Crystal, Space group, Case, Method, Remark, Result
InGaZnO4 in the amorphous state, -, "O atom (bonded to 1 In and 3 Zn; 2.56 Å from the defect) at an O vacancy (charge +2; the missing O was bonded to 3 In and 1 Zn; nearest metals In at 2.2 Å, Zn at 2.3 Å, In at 2.4 Å, In at 2.6 Å and Ga at 3.1 Å)", HSE06 on r²SCAN geometries, such values missed their lab check; a learned potential made the glass, ¹⁷O quadrupole coupling constant (C_Q) -2.31 MHz
gaseous TiCl(OMe)2, -, name: chlorodimethoxotitanium, binary-encounter-Bethe (BEB) theory on Hartree-Fock orbitals with an ωB97M-V threshold, not checked against measurements; Hartree-Fock's electronic state may differ from DFT's, total ionisation cross section σ_ion for 8 eV electrons 0.0488 Å²; total ionisation cross section σ_ion for 10 eV electrons 0.631 Å²; total ionisation cross section σ_ion for 12 eV electrons 1.17 Å²; total ionisation cross section σ_ion for 15 eV electrons 2.86 Å²; total ionisation cross section σ_ion for 20 eV electrons 6.01 Å²; total ionisation cross section σ_ion for 30 eV electrons 10.8 Å²
"In-Ga-Zn oxide (amorphous, 3:1:2 metal atomic ratio)", -, "Zn atom (bonded to 4 O; 3.36 Å from the defect) at an O vacancy holding one H (charge +1; as H on metal; the missing O was bonded to 3 In; nearest metals In at 2.1 Å, In at 2.2 Å, In at 2.6 Å, Zn at 3.3 Å and Zn at 3.5 Å)", HSE06 on r²SCAN geometries, such values missed their lab check; a learned potential made the glass, ⁶⁷Zn quadrupole coupling constant (C_Q) 25.4 MHz
amorphous HfO2 with 6.7 OH per 100 Å² of surface, -, "reaction C6H5S* + H2O → PhSH + OH* at a full inhibitor layer of benzenethiol (bound by PhSH + OH* → C6H5S* + H2O; 4.2 per nm²), 1.19 nm² supercell", ωB97M-V//r²SCAN+rVV10, r2SCAN+rVV10 missed its lab check on layers' densities and losses; one patch of a glass that a learned potential made, "reaction energy with the products still adsorbed, referenced to the separated reactants -0.72 eV; E(separated products) − E(separated reactants) 0.14 eV; E_des of the gaseous product 0.86 eV"
reaction Cu(acac)2* → Cu(CH3C(O)CHC(CH2)O)(acac)* + H* on Al-terminated θ-CuAl2(001) precovered with 15.9 Al per nm², -, "1.83 nm² cell, acac: acetylacetonate", harmonic transition-state theory on rev-vdW-DF2, "this method missed its lab check on clean surfaces' barriers; a bond is so stretched that an adsorbate may be little more than its pieces; an adsorbed state may be short-lived; it may split as it lands; may be too fast, as any rise to the separated fragments isn't counted", decadic logarithm of the forward rate coefficient in s⁻¹ at 200 °C 0.6; decadic logarithm of the forward rate coefficient in s⁻¹ at 300 °C 2.6; decadic logarithm of the forward rate coefficient in s⁻¹ at 400 °C 4.0
bare Ru(0001), -, "reaction Hf(NO3)4 → HfN4O12* (with its ring open) at a full inhibitor layer of aniline (bound by aniline → C6H6N* + ½ H2; 1.9 per nm²), less one molecule per cell,, 1.57 nm² cell, gas at 10 Pa", transition-state theory on r²SCAN+rVV10, "not checked against measurements; from a constrained structure, not a true saddle; other bonds change too; with estimated vibrations", log10(k_rev/s⁻¹) at 250 °C -20.7
bare W(110) slab, -, "reaction Si(nPr)(OMe)3 → C6H15O3Si* + H* (by C-H scission; Si(nPr)(OMe)3 = trimethoxy(propyl)silane), 1.13 nm² supercell", optB88-vdW//r²SCAN+rVV10, r2SCAN+rVV10 missed its lab check on barriers; the adsorbed molecule has a nearly broken bond, activation barrier from the adsorbed state 0.56 eV
the gas-phase dissociative electron attachment e⁻ + GaH3(AsH3) → GaH2(AsH3) + H⁻, -, -, CCSD(T)//ωB97X-D3(BJ), not checked against measurements, reaction threshold energy from thermochemistry at 0 K 2.74 eV
gas-phase reaction GeCl3(NEtMe) → GeCl2(NEtMe) + Cl, -, -, a collision-limit estimate on ωB97M(2)//PBE0-D3(BJ), not checked against measurements, log₁₀ of the upper-bound high-pressure-limit rate coefficient in s⁻¹ at 200 °C -23.9; log₁₀ of the upper-bound high-pressure-limit rate coefficient in s⁻¹ at 300 °C -16.7; log₁₀ of the upper-bound high-pressure-limit rate coefficient in s⁻¹ at 400 °C -11.7
amorphous Al2O3 with 7.2 OH per 100 Å² of surface, -, "reaction O-H* + MoCl5 → O-MoCl4* + HCl at a full inhibitor layer of dichlorodimethylsilane (bound by SiMe2Cl2 + H* → SiC2H6Cl* + HCl; 3.6 per nm²), less one molecule per cell,, supercell area 1.11 nm², p_gas = 10 Pa", transition-state theory on rev-vdW-DF2//r²SCAN+rVV10, not checked against measurements; one patch of a glass that a learned potential made; the slab has a lower form; with estimated vibrations, "lg(r_net / s⁻¹) per site, competing pathways excluded, T = 250 °C -7.7; lg(r_net / s⁻¹) per site, competing pathways excluded, T = 400 °C -6.3; lg(r_net / s⁻¹) per site, competing pathways excluded, T = 550 °C -5.3"
Si–N scission by HF2⁻(aq) at Si(NH2)2-NH in cyclo-Si(NH2)2NH(SiH2NH)2 (Si3N4 cluster model), -, "3 added explicit waters, c(etchant) = 1 mol/L, along the associative path", PBE0-D3(BJ)/SMD//B3LYP-D4, this method missed its lab check, "product-complex free energy at 25 °C, referenced to the free reactants -50.2 kJ mol⁻¹"
bare Mo(110) slab, -, "1-octanethiol adsorbed, 1.54 nm² supercell", RPBE//r²SCAN+rVV10, not checked against measurements, molecular ΔE_ads (negative for binding) -0.38 eV
Al(111) with 3.6 H per nm² on its terrace, -, "etch step *AlH + *H → AlH2(g) (the Al is an adatom, and takes H from the terrace), 1.10 nm² cell", RPBE//r²SCAN+rVV10, not checked against measurements, reaction barrier with respect to the path's starting point 0.12 eV; reverse barrier from the adsorbed products 0.78 eV
Zn2SnO4, P4122, "Y on Zn's site, on the 4c site with 4 O neighbours at a mean 1.99 Å", r²SCAN with HSE06 band edges + a hydrogenic model with r²SCAN's band mass, the host's gap may be too narrow; this method missed its lab check, transition level ε(+1/0) measured from the VBM 3.24 eV; transition level ε(+1/0) measured down from the CBM 0.03 eV
gas-phase reaction Mg(acac)2(NH2Me) → Mg(acac)2 + MeNH2, -, acac: acetylacetonato, ωB97M(2)//PBE0-D3(BJ), not checked against measurements, bond dissociation energy at 298 K (as an enthalpy) 62.9 kJ mol⁻¹
interstitial N2 molecule in amorphous In-Ga-Zn oxide (In:Ga:Zn = 5:1:6), -, "at a site beside a void where it rests at charge 0 as an N2 molecule, with N bonded to Zn at 2.42 Å, and N bonded to Zn at 2.36 Å, Fermi level at the conduction band minimum, against N2 gas", DD-PBE0, a learned potential made the glass; not checked against measurements; without dispersion; one site in one model; includes a lasting rearrangement of the glass, energy required to form the defect in charge state 0 1.87 eV
layer of F adatoms on the Si-terminated (10-11) surface of hexagonal MoSi2, -, surface cell area 1.07 nm², RPBE//rev-vdW-DF2, not checked against measurements; the surface itself rearranges, "E_form per adsorbate (mean, 3.7 nm⁻², F2(g) reference) -3.68 eV; E_form per adsorbate (mean, 7.5 nm⁻², F2(g) reference) -3.69 eV; E_form per adsorbate (mean, 11.2 nm⁻², F2(g) reference) -3.69 eV"
the gas-phase reaction Ba(thd)2 → Ba(thd) + thd, -, "thd: 2,2,6,6-tetramethyl-3,5-heptanedionato", a collision-limit estimate on r²SCAN-D4//PBE0-D3(BJ), not checked against measurements, log₁₀ of the upper-bound high-pressure-limit rate coefficient in s⁻¹ at 200 °C -30.5; log₁₀ of the upper-bound high-pressure-limit rate coefficient in s⁻¹ at 300 °C -21.5; log₁₀ of the upper-bound high-pressure-limit rate coefficient in s⁻¹ at 400 °C -15.1
the reaction cyclo[CH(SiI2)CHCHCHCH]* → (Cp)* + SiI2* on Si-terminated TiSi(210) (axes b < c < a), -, -, harmonic transition-state theory on r²SCAN+rVV10//rev-vdW-DF2, "the same calculation in rev-vdW-DF2 missed its lab check on barriers; a bond is so stretched that an adsorbate may be little more than its pieces; close to its periodic image, so may depend on the cell's size; the saddle is mainly another motion than the bond's breaking; further bonds break past the saddle", base-10 logarithm of the per-site reverse rate constant in s⁻¹ at 300 °C and unit coverages 7.2
3C-SiC, F-43m, "substitutional Ni impurity at the Si site, N↑ − N↓ equivalent to 0 μB at q = +2 and 1 μB at q = +1", DFT-r2SCAN, such values missed their lab check, structural relaxation energy of the q = +2 state from the atomic positions of the q = +1 state 0.19 eV; mean number of phonons emitted (Huang–Rhys factor) on relaxing in charge state +2 from the charge +1 geometry 3.0; effective phonon frequency ħΩ for charge state +2 in the +2/+1 configuration coordinate diagram 48 meV; structural relaxation energy of the q = +1 state from the atomic positions of the q = +2 state 0.21 eV; mean number of phonons emitted (Huang–Rhys factor) on relaxing in charge state +1 from the charge +2 geometry 3.2; effective phonon frequency ħΩ for charge state +1 in the +2/+1 configuration coordinate diagram 53 meV
H2O on β-Si3N4(10-10) with surface coverages of 4.5 NH2/nm² and 4.5 NH/nm², -, associative (non-dissociative) adsorption at 0.76 nm⁻², r²SCAN+rVV10, -, "surface distortion energy 0.11 eV; distortion energy of the adsorbate, E_dist,ads 0.02 eV; ΔE_int of the deformed adsorbate and slab -0.73 eV; nonlocal dispersion contribution to the adsorption energy -0.11 eV; zero-point energy change upon adsorption (ΔZPE) 0.08 eV; highest harmonic wavenumber of the adsorbate 3832 cm-1"
α-quartz SiO2, P3221, "Hf on Si's site next to P on Si's site, charge +1, C1 symmetry", PBEsol at r²SCAN's lattice, -, ⟨d(P–O)⟩ over 4 O neighbors of the defect P 1.540 angstrom
gas-phase reaction SiCl3N(C(CH3)(NCH3))(CH3) → SiCl3N(C(CH3)(N))(CH3) + CH3, -, -, a collision-limit estimate on ωB97M-V//PBE0-D3(BJ) with Lindemann falloff, not checked against measurements, "log₁₀ kub (s⁻¹), upper bound at T = 300 °C and p(N2) = 100 Pa -13.4"
Ge(001) with an overlayer of HfO2, -, Ge atom (bonded to 2 O at 1.76 to 1.82 Å and 2 Ge at 2.41 to 2.52 Å; 0.5 Å into the Ge from the interface) in a stack, DFT-HSE06, one small model of the interface, Ge IAO charge (ground state) 0.87 e
wurtzite Zn0.67Mg0.33O alloyed with Be at 16.7% of the cation sites, -, "0 GPa, Zn24Mg16Be8O48 quasirandom supercell, single configuration", DFT-r2SCAN, the same calculation in r2SCAN+rVV10 missed its lab check, "electronic dielectric constant in the basal plane 3.44; extraordinary component of the high-frequency dielectric tensor, E ∥ c 3.52"
wurtzite AlN, -, "pair made of a vacant Al site and a H interstitial defect, charge -2, Cs symmetry, local vibrational mode: the highest of 3, mainly a stretch of N-H", DFT-r2SCAN, -, ω_harm 3226 cm-1; harmonic vibrational frequency of the deuterated defect (H → D) 2356 cm-1; harmonic frequency ω with nitrogen-15 substituted for one nitrogen-14 atom at a distance of 1.03 Å from the defect's hydrogen 3219 cm-1
ligand-exchange pathway from CrO2Cl2 + Zn(C2H5)2 to CrO2(C2H5)Cl + Zn(C2H5)Cl in the gas phase, -, -, r²SCAN-D4//ωB97X-D3(BJ), "not checked against measurements; a species has a lower, rearranged form", enthalpy of reaction at 298 K -87.6 kJ mol⁻¹
the aqueous equilibrium [Ru(H2O)6]²⁺ + C2H8N2 ⇌ [Ru(C2H8N2)(H2O)4]²⁺ + 2 H2O, -, "ligand, in any protonation state: ethylenediamine", LC-ωPBE-D3(BJ)/SMD//B3LYP-D4 with no outer waters, the same calculation in ωB97M-V/SMD missed its lab check; the method's mean absolute error on like measurements is 8.8 log units, log K for binding at 25 °C 25.0
Cl-terminated Si(111) with one Cl per top-layer Si atom, -, "etch step Cl(g) → Cl (on the site's own Si), with the surface's Si-Si and Si-Si (the named bond) parted (the first reaction of Cl• near the Si-Si back bond of (*Si)2SiCl2; once the site has reacted with 1 Cl2), 1.15 nm² surface cell", r²SCAN+rVV10, not checked against measurements; an adsorbed atom starts beneath the surface; includes the strain of a crowded layer; without the halogen atom's spin-orbit coupling, "pre-reaction adsorption energy, negative for a bound state -0.40 eV"
extra Ca atom in organosilicate glass (SiCOH) with one methyl group to three Si, -, "q = +2, average of the lowest-energy sites of the cells", DFT-r2SCAN, this method missed its lab check; the glass is a bond-switching model, shortest Ca–X distance (X = any atom) 2.39 angstrom
gas-phase ion-pair dissociation e⁻ + CrO2F → CrOF⁺ + O⁻ + e⁻, -, -, B2GP-PLYP-D3(BJ)//ωB97X-D3(BJ), not checked against measurements; spin-contaminated, reaction threshold energy from thermochemistry at 0 K 11.80 eV
bare Cu(111) slab, -, "MoCl5 adsorbed, 0.88 nm² supercell", r²SCAN+rVV10, -, "supercell dipole moment change due to adsorption, positive when the positive end points to the vacuum -0.48 e Å; work function change ΔΦ on adsorption 1.03 eV; zero-point correction to the adsorption energy, ΔE_ZPE 0.00 eV; adsorption entropy ΔS_ads at 250 °C and 1 bar, harmonic approximation -183 J/(mol K)"